crystal, space group, system, functional, remark, result, lab value
HfMoNbO8Ti, P2, -, PET-OMat-S (machine-learned potential), -, polycrystalline transverse sound velocity 2.689 km/s; Debye temperature from elastic constants 380.3 K, -
Mo2Ta2W3, C2/m, "neutral molybdenum on the tantalum site, 28-atom cell", r2SCAN, -, largest atomic shift in the host crystal 0.032 Å, -
LaAuO, P4/nmm, "(101) surface, 3.5 Å film", AM05, -, EA 2.1 eV, -
FeSO4, Pmn21, "(100) surface, 11.9 Å film", GAM, not the ground state, EA 4.9 eV, -
WFeCo2, P4/mmm, "Ni substituting for Fe, 1 in 8", r2SCAN+rVV10, -, D(E) averaged from about 0.4 eV below to about 0.4 eV above EF 0.750 states/eV per atom, -
Cd2K2STe2, C2/m, -, OFR2, -, volume 32 Å³ per atom, -
LaCoPoO6, P312, "(11-20) surface, 5.2 Å film", optPBE-vdW, doubtful: it includes the strain energy of another functional's geometry, surface energy γ 0.8 J/m², -
YScNi2Zn, Imm2, "(100) surface, 10.3 Å film", LDA, -, D(E) averaged from about 0.2 eV below to about 0.2 eV above EF 0.713 states/eV per atom, -
MnP4Sc2Ti3Zr2, Cmm2, -, r2SCAN+rVV10, doubtful: it includes the strain energy of another functional's geometry, enthalpy of formation -1.1 eV/atom, -
S2Se3Sn6, C2/m, -, r2SCAN, -, volume 27 Å³ per atom, -
NbPd, -, "(100) slab, about 9 Å thick (on the ordered crystal's own axes), with Ta for the outermost Nb", r2SCAN, -, work function Φ 4.6 eV, -
NO3Sc3, P21/m, -, MACE-MPA-0 (machine-learned potential), -, K0 160 GPa, -
F6GaInMn(11-20) surface, P312, 5.4 Å film, r2SCAN, -, surface energy γ 0.2 J/m², -
HfO8Si2Zr, I-4, -, MACE-MPA-0 (machine-learned potential), -, volume 10 Å³ per atom, -
La2MgPd2, P4/mbm, "neutral palladium vacancy, 30-atom cell", r2SCAN+D3(BJ)-ATM, -, D(E) averaged from about 0.4 eV below to about 0.4 eV above EF 0.696 states/eV per atom, -
scrutinyite (O2Pb), -, "iron dopant on a lead site, 1 in 8", TASK, "doubtful: the moment doesn't fit the electron count, so bands are partly filled on this k-mesh", net spin magnetic moment per cell 3.695 μ_B; largest on-site spin moment 3.292 μ_B, -
AlAs2In2P, Pm, -, r2SCAN+rVV10, -, median optical transition energy E_med 4.327 eV, -
Sn3Si4, C2/m, "neutral Sn-on-Si antisite (site 4 of 4), 42-atom cell", r2SCAN, -, mean radial displacement of the defect's first coordination shell (positive outward) 0.171 Å; largest atomic shift in the host crystal 0.173 Å, -
AuCa2Pt, P21/m, -, HSE06, doubtful: it includes the strain energy of another functional's geometry, enthalpy of formation -0.9 eV/atom, -
Al4As3InSb2, Cm, -, r2SCAN, doubtful, electron effective mass m* 0.11 m0, -
Cr2K2O7, C2/c, "neutral oxygen vacancy (site 4 of 4), 44-atom cell", HSE06, -, mean radial displacement of the defect's first coordination shell (positive outward) 0.283 Å; largest atomic shift in the host crystal 0.334 Å, -
Al2Ga2InSb5(010) surface, Cm, 4.4 Å film, PBEsol, -, EA 3.8 eV, -
MgPd2As, Cmcm, -, PBEsol, -, D(E) averaged from about 0.2 eV below to about 0.2 eV above EF 0.350 states/eV per atom, -
CaGe3S4, Pm, "neutral sulfur vacancy (site 4 of 4), 32-atom cell, from the pure elements", LDA, doubtful: it includes the strain energy of another functional's geometry, defect formation energy 2.3 eV, -
MnCo7, P4/mmm, -, PBEsol, -, lattice constant a 3.459 Å; lattice parameter c 6.912 Å, -
PdAu, C2/m, "neutral H interstitial, 36-atom cell", vdW-DF3-opt1, "doubtful: the average over energy may be far from the value at the Fermi level itself, and can even change the other way", D(E) averaged from about 0.4 eV below to about 0.4 eV above EF 0.856 states/eV per atom, -
rhombohedral Al4C3, R-3m, "selenium dopant on a carbon site (5-fold site), 1 in 27", HSE06, -, calculated largest eigenvalue gap in the neighborhood of the Fermi level 2.188 eV; calculated HOMO-LUMO gap 0.000 eV, undoped Al4C3 (R-3m): band gap = 2.0 eV (approximate value)
Au4GaLa2Si3, C222, "aluminum dopant on a silicon site (4-fold site), 1 in 9", r2SCAN+SOC, -, D(E) averaged from about 0.4 eV below to about 0.4 eV above EF 0.325 states/eV per atom, -
AsCaMgSbSr(110) surface, Cmc21, 8.7 Å film, HSE06, -, surface energy γ 0.9 J/m², -
YHf5N6, C2/m, "neutral Hf vacancy (site 2 of 3), 36-atom cell", r2SCAN+D3(BJ), -, D(E) averaged from about 0.4 eV below to about 0.4 eV above EF 0.220 states/eV per atom, -
AlBaGaTe4(100) surface, P4/nbm, 8.4 Å film, r2SCAN, -, ionization potential 5.7 eV, -
CoGa4IrSc2, Amm2, -, r2SCAN, -, lattice constant a 6.601 Å; b lattice parameter 4.080 Å; lattice parameter c 9.533 Å; volumetric mass density 8.019 g cm⁻³; average nearest-neighbour interatomic distance 2.519 Å; shortest interatomic distance d_min 2.431 Å, -